At the r2SCAN+rVV10 level, a slab model of the orthorhombic Pca21 ZrO$_{2}$ (111) surface (free-standing, 5 cation layers) (polar axis c, with 3 H2O taken up on each face per 46 Å² cell) (remark: not checked against measurements) shows a cation interlayer distance d_1,2, counted from the positive polar face of 3.002 Å, a cation interlayer distance d_2,3, counted from the positive polar face of 2.993 Å, a cation interlayer distance d_3,4, counted from the positive polar face of 2.985 Å and a cation interlayer distance d_4,5, counted from the positive polar face of 2.976 Å.

At the r2SCAN+rVV10 level, a slab model of the orthorhombic Pbcn HfO$_{2}$ (010) surface (free-standing, 8 cation layers) (indexed on a 4.9 × 5.7 × 5.2 Å cell, bare) (remark: not checked against measurements) shows a vertical distance from cation layer 1 to cation layer 2, counted from the surface and averaged over the upper and lower faces of 2.796 Å, a vertical distance from cation layer 2 to cation layer 3, counted from the surface and averaged over the upper and lower faces of 2.843 Å, a vertical distance from cation layer 3 to cation layer 4, counted from the surface and averaged over the upper and lower faces of 2.850 Å and a vertical distance from cation layer 4 to cation layer 5, counted from the surface and averaged over the upper and lower faces of 2.852 Å.

At the r2SCAN+rVV10 level, a free-standing (110) slab of monoclinic (P21/c) Hf$_{0.5}$Zr$_{0.5}$O$_{2}$ with 8 cation layers (Hf and Zr in alternate planes, with 4 H2O taken up on each face per 38 Å² cell) (remark: not checked against measurements; some molecules are loosely bound and turn easily; sensitive to the arrangement of H) shows a cation sublattice layer spacing L1–L2 (L1 at the face with the higher vacuum level E$_{vac}$) of 1.548 Å, a cation sublattice layer spacing L2–L3 (L1 at the face with the higher vacuum level E$_{vac}$) of 2.080 Å, a cation sublattice layer spacing L3–L4 (L1 at the face with the higher vacuum level E$_{vac}$) of 1.535 Å, a cation sublattice layer spacing L4–L5 (L1 at the face with the higher vacuum level E$_{vac}$) of 2.095 Å, a cation sublattice layer spacing L5–L6 (L1 at the face with the higher vacuum level E$_{vac}$) of 1.535 Å and a cation sublattice layer spacing L6–L7 (L1 at the face with the higher vacuum level E$_{vac}$) of 2.081 Å.